First-principles data

- ordered Mg0.5Cd0.5Te0.5Se0.5 in R3m, cadmium-on-magnesium antisite defect, in the growth limit that most favours this defect: r2SCAN+rVV10 with HSE06 band edges (remark: Its formation energy is below zero at every Fermi level, so either the crystal takes up this defect in bulk, or a competing phase that would limit it isn't listed) formation energy with the Fermi level at midgap -0.20 eV
- Li4InAsO6 in C2, molybdenum on the arsenic site: r2SCAN with HSE06 band edges (remark: further charges may be stable) unpaired electron number in the q = +1 state 0.00, unpaired electron number in the q = 0 state 1, unpaired electron number in the q = -1 state 2